Computed values

[r²SCAN+rVV10] amorphous Al42Y33Hf25 oxide (remark: a learned potential made the glass): density = 5.726 g/cm³, Young's modulus = 129 GPa, mean coordination of the cations = 5.70, mean bond length = 2.086 Å, formation energy = -3.58 eV/atom
[r²SCAN+rVV10] non-crystalline SiLaZrOxNy (Si:La:Zr = 52:29:19, O:N = 65:35) (remark: a learned potential made the glass): density = 4.596 g/cm³, Young's modulus = 114 GPa, mean coordination of the cations = 5.32, mean bond length = 2.131 Å, formation energy = -2.66 eV/atom
[r²SCAN+rVV10] amorphous Hf93Zr7 oxide (remark: a learned potential made the glass): density = 9.265 g/cm³, Young's modulus = 149 GPa, mean coordination of the cations = 6.54, mean bond length = 2.111 Å, formation energy = -3.72 eV/atom
[r²SCAN with HSE06's shift] amorphous Si59Zr24B17 oxide (remark: a learned potential made the glass): calculated Tauc gap = 5.89 eV, refractive index at 633 nm = 1.626
[r²SCAN with HSE06's shift] amorphous Si52Al37P11 oxide (remark: a learned potential made the glass): calculated Tauc gap = 6.63 eV, refractive index at 633 nm = 1.524
[r²SCAN+rVV10] non-crystalline Ge0.32Sb0.2Te0.48 (remark: a learned potential made the glass): density = 5.701 g/cm³, Young's modulus = 27.6 GPa, mean coordination = 2.91, mean bond length = 2.771 Å, formation energy = 0.0601 eV/atom
[r²SCAN+rVV10] non-crystalline Si0.88Ba0.06Ge0.06O1.94 (remark: a learned potential made the glass): density = 2.556 g/cm³, Young's modulus = 61.1 GPa, mean coordination of the cations = 4.17, mean bond length = 1.757 Å, formation energy = -2.92 eV/atom
[r²SCAN with HSE06's shift] non-crystalline Sn0.66W0.18Ge0.16O2.18 (remark: a learned potential made the glass): calculated Tauc gap = 3.39 eV, refractive index at 633 nm = 1.945
[r²SCAN] non-crystalline Zn0.51In0.49O1.25 (remark: a learned potential made the glass): static dielectric constant = 14.4
[r²SCAN] non-crystalline Hf0.36La0.31Ti0.17Al0.16O1.765 (remark: a learned potential made the glass): static dielectric constant = 21.7
[r²SCAN] a-Fe0.73Ta0.08B0.19 (remark: a learned potential made the glass): density = 8.580 g/cm³, mean coordination = 12.3, mean bond length = 2.519 Å, formation energy = 0.0269 eV/atom
[r²SCAN] non-crystalline Ge0.21S0.79 (remark: a learned potential made the glass): static dielectric constant = 5.34
[r²SCAN] non-crystalline Nb0.48La0.45Si0.07O2.015 (remark: a learned potential made the glass): static dielectric constant = 19.3
[r²SCAN+rVV10] non-crystalline Ga0.2Se0.36S0.44 (remark: a learned potential made the glass): density = 3.520 g/cm³, Young's modulus = 19.0 GPa, mean coordination = 2.55, mean bond length = 2.298 Å, formation energy = -0.248 eV/atom
[r²SCAN with HSE06's shift] non-crystalline Al0.59Zr0.17Ti0.16Sr0.08O1.625 (remark: a learned potential made the glass): calculated Tauc gap = 4.49 eV, refractive index at 633 nm = 1.883
[r²SCAN+rVV10] non-crystalline Zn0.73Si0.27O1.27 (remark: a learned potential made the glass): density = 4.425 g/cm³, Young's modulus = 78.6 GPa, mean coordination of the cations = 4.14, mean bond length = 1.896 Å, formation energy = -2.06 eV/atom
[r²SCAN with HSE06's shift] non-crystalline HfAlOxNy (Hf:Al = 80:20, O:N = 54:46) (remark: a learned potential made the glass): calculated Tauc gap = 3.47 eV, refractive index at 633 nm = 2.380
[HSE] non-crystalline Si0.85Sr0.15O1.85 (remark: a learned potential made the glass): calculated gap with tail states = 5.48 eV
[r²SCAN with HSE06's shift] amorphous Ge38As19Se43 (remark: a learned potential made the glass): refractive index at 1550 nm = 3.373
[r²SCAN with HSE06's shift] non-crystalline Ge0.5Te0.33Se0.17 (remark: a learned potential made the glass): refractive index at 1550 nm = 4.390
[r²SCAN+rVV10] non-crystalline Al0.7Ca0.3O1.35 (remark: a learned potential made the glass): density = 3.013 g/cm³, Young's modulus = 112 GPa, mean coordination of the cations = 4.89, mean bond length = 2.028 Å, formation energy = -3.27 eV/atom
[r²SCAN+rVV10] non-crystalline AlHfLaOxNy (Al:Hf:La = 37:35:28, O:N = 51:49) (remark: a learned potential made the glass): density = 6.629 g/cm³, Young's modulus = 130 GPa, mean coordination of the cations = 5.21, mean bond length = 2.183 Å, formation energy = -2.54 eV/atom
[r²SCAN] non-crystalline HfAlZrOxNy (Hf:Al:Zr = 52:39:9, O:N = 59:41) (remark: a learned potential made the glass): static dielectric constant = 16.8
[r²SCAN] non-crystalline Hf0.27Al0.26Ti0.24Si0.23O1.87 (remark: a learned potential made the glass): static dielectric constant = 12.7
[r²SCAN+rVV10] non-crystalline SiBOxNy (Si:B = 88:12, O:N = 45:55) (remark: a learned potential made the glass): density = 2.711 g/cm³, Young's modulus = 163 GPa, mean coordination of the cations = 3.89, mean bond length = 1.675 Å, formation energy = -1.76 eV/atom
[HSE] non-crystalline Ga0.12As0.115Sb0.24Se0.525 (remark: a learned potential made the glass): calculated gap without tail states = 1.95 eV
[r²SCAN+rVV10] non-crystalline SiCaOxNy (Si:Ca = 78:22, O:N = 46:54) (remark: a learned potential made the glass): density = 2.833 g/cm³, Young's modulus = 136 GPa, mean coordination of the cations = 4.45, mean bond length = 1.927 Å, formation energy = -2.01 eV/atom
[r²SCAN with HSE06's shift] non-crystalline Ge0.15Si0.24Sb0.1Se0.51 (remark: a learned potential made the glass): refractive index at 1550 nm = 2.796
[r²SCAN] a-Co0.88P0.12 (remark: a learned potential made the glass): density = 8.441 g/cm³, mean coordination = 12.3, mean bond length = 2.487 Å, formation energy = -0.00793 eV/atom
[r²SCAN with HSE06's shift] non-crystalline SiZrOxNy (Si:Zr = 94:6, O:N = 23:77) (remark: a learned potential made the glass): calculated Tauc gap = 3.96 eV, refractive index at 633 nm = 1.990
[r²SCAN with HSE06's shift] non-crystalline In0.69Mg0.16W0.15O1.645 (remark: a learned potential made the glass): calculated Tauc gap = 3.25 eV, refractive index at 633 nm = 2.085
[r²SCAN+rVV10] non-crystalline Zr0.81Hf0.11Ge0.08O2 (remark: a learned potential made the glass): density = 5.915 g/cm³, Young's modulus = 132 GPa, mean coordination of the cations = 6.42, mean bond length = 2.120 Å, formation energy = -3.51 eV/atom